Computed values

HSE06 predicts that Si dangling bond with three Si back-bonds in the presence of added SH, near the HfO$_{2}$/Si(001) interface (0.7 Å into the Si from interface 2, the lower (001) face of Si against HfO2) (remark: one site in one model; the site was built around H, so may be tight; a lower structure may be missing; the passivant also bonds to other atoms; a nearby site is lower; a lower state of another sort isn't counted; its depth differs with its charge; not checked against measurements) has a binding energy (positive if bound) relative to a free SH radical (charge 0 before and after) of 3.59 eV, a binding energy (positive if bound) relative to a free SH radical (Fermi level at the VBM of Si) of 3.59 eV, a binding energy (positive if bound) relative to a free SH radical (Fermi level at mid-gap of Si) of 3.08 eV and a binding energy (positive if bound) relative to a free SH radical (Fermi level at the CBM of Si) of 2.52 eV. HISS gives a Si dangling bond (backed by two C and one N) with added SH near the interface of nitrided SiO2 on 4H-SiC(11-20) (0.7 Å into the 4H-SiC from interface 2) (remark: one site in one model; the site was built around H, so may be tight; a lower structure may be missing; not checked against measurements) a binding energy (positive if bound) relative to a free SH radical (charge +1 before and after) of 0.74 eV, a binding energy (positive if bound) relative to a free SH radical (charge 0 before and after) of 2.75 eV, a binding energy (positive if bound) relative to a free SH radical (Fermi level at the VBM of 4H-SiC) of 1.09 eV, a binding energy (positive if bound) relative to a free SH radical (Fermi level at mid-gap of 4H-SiC) of 2.75 eV and a binding energy (positive if bound) relative to a free SH radical (Fermi level at the CBM of 4H-SiC) of 2.30 eV.